C8H20AuF6N4P [C2/m, #12]; HSE06+D3; d_min(Au–first shell): 2.052 angstrom; longest Au–neighbour distance in the first coordination sphere: 2.052 angstrom
Au7In2Ga2 [C2/m, #12]; DFT-PBEsol; d_min(Au–first shell): 2.559 angstrom; longest Au–neighbour distance in the first coordination sphere: 2.944 angstrom